DFT results

compound  case  theory  remark  result
H-terminated Si(110) (one H per surface Si atom)  etch step (*Si)(*SiH)SiF2 + HF(g) → (*SiH)SiF3 + *SiH (HF breaking the Si-Si back bond; once the site has reacted with 1 HF), 1.25 nm² surface cell  r²SCAN+rVV10  not checked against measurements  energy of adsorption before reaction (negative = favourable) -0.30 eV; reaction energy from separated reactants to product -1.98 eV
α-cristobalite SiO2(101) with 4.9 Q3 silanols per nm²  etch step (*O)3SiF + HCl(g) → (*O)2SiClF + *OH (HCl breaking the Si-O back bond), 1.63 nm² surface cell  rev-vdW-DF2//r²SCAN+rVV10  not checked against measurements  adsorption energy of the reactant in the initial state, negative when bound -0.46 eV; reaction energy from the separated reactants to the product 0.87 eV; lowest reaction energy found among the sites, separated reactants to product 0.13 eV
H/Si(001)-(2×1) with one subsurface Ge atom under the active site  reaction PH3(g) + H* → PH2* + H2(g) (exchange with a surface group; the two bonds swap partners) at a surface Si atom, 2.36 nm² surface cell  RPBE//r²SCAN+rVV10  not checked against measurements  ΔE_ads before reaction (negative if bound) 0.20 eV; energy change on going from the separated reactants to the separated products -0.06 eV; reaction energy ΔE, separated reactants → adsorbed products (before desorption) -0.05 eV; ΔE_des of the gaseous product -0.02 eV